DFT results

With DD-RSH-CAM, we obtain for a lithium interstitial defect (Li_i) in AlAs a d_min(Li–As), q = +1 of 2.46 Å.
Calculations on lithium on the gallium site (LiGa) in GaAs with HSE06 yield a d_min(Li–As), q = -1 of 2.39 Å and a displacement of Li from the lattice site in charge state -1 of 0.13 Å.